HISS predicts that Ag2CuVTe4 in P-42m, no. 111 has a cell volume per atom of 31.6 A^3/atom.
WC gives B20 RuGe (ε_[001] = -3%, uniaxial) a cell volume per atom of 14.3 A^3/atom.